a learned potential, on a structure that the potential relaxed and DFT didn't gives Mg2Ga2C5N10 (P-1) an equilibrium volume V0 from ML force field relaxation only (no DFT relaxation) of 11.05 Å^3/atom, a MLFF formation energy E_form of the MLFF-optimised structure without DFT re-optimisation of -0.263 eV per atom and a MLIP energy above competing phases (MLIP-relaxed structure, no DFT relaxation) of 177 meV/atom.
a learned potential, on a structure that the potential relaxed and DFT didn't predicts that Pt2TcO4 (C2/m) has an equilibrium volume V0 from ML force field relaxation only (no DFT relaxation) of 11.64 Å^3/atom, a MLFF formation energy E_form of the MLFF-optimised structure without DFT re-optimisation of -0.787 eV per atom and a MLIP energy above competing phases (MLIP-relaxed structure, no DFT relaxation) of 127 meV/atom.
a learned potential, on a structure that the potential relaxed and DFT didn't gives Mo2ReC2N (P63/mmc) an equilibrium volume V0 from ML force field relaxation only (no DFT relaxation) of 9.98 Å^3/atom, a MLFF formation energy E_form of the MLFF-optimised structure without DFT re-optimisation of -0.110 eV per atom and a MLIP energy above competing phases (MLIP-relaxed structure, no DFT relaxation) of 131 meV/atom.
a learned potential, on a structure that the potential relaxed and DFT didn't predicts that Sc3ZnH5 (P4/mmm) has an equilibrium volume V0 from ML force field relaxation only (no DFT relaxation) of 9.98 Å^3/atom, a MLFF formation energy E_form of the MLFF-optimised structure without DFT re-optimisation of -0.542 eV per atom and a MLIP energy above competing phases (MLIP-relaxed structure, no DFT relaxation) of 111 meV/atom.
a learned potential, on a structure that the potential relaxed and DFT didn't gives Mo2Re2N (R-3m) an equilibrium volume V0 from ML force field relaxation only (no DFT relaxation) of 12.98 Å^3/atom, a MLFF formation energy E_form of the MLFF-optimised structure without DFT re-optimisation of -0.140 eV per atom and a MLIP energy above competing phases (MLIP-relaxed structure, no DFT relaxation) of 43 meV/atom.
a learned potential, on a structure that the potential relaxed and DFT didn't predicts that Cu12Bi2Te3 (P3) has an equilibrium volume V0 from ML force field relaxation only (no DFT relaxation) of 18.19 Å^3/atom, a MLFF formation energy E_form of the MLFF-optimised structure without DFT re-optimisation of 0.017 eV per atom and a MLIP energy above competing phases (MLIP-relaxed structure, no DFT relaxation) of 78 meV/atom.
a learned potential, on a structure that the potential relaxed and DFT didn't predicts that Ta2Re2N (R-3m) has an equilibrium volume V0 from ML force field relaxation only (no DFT relaxation) of 13.84 Å^3/atom, a MLFF formation energy E_form of the MLFF-optimised structure without DFT re-optimisation of -0.410 eV per atom and a MLIP energy above competing phases (MLIP-relaxed structure, no DFT relaxation) of 288 meV/atom.
a learned potential, on a structure that the potential relaxed and DFT didn't predicts that TaCu3 (P4/nmm) has an equilibrium volume V0 from ML force field relaxation only (no DFT relaxation) of 13.31 Å^3/atom, a MLFF formation energy E_form of the MLFF-optimised structure without DFT re-optimisation of 0.056 eV per atom and a MLIP energy above competing phases (MLIP-relaxed structure, no DFT relaxation) of 56 meV/atom.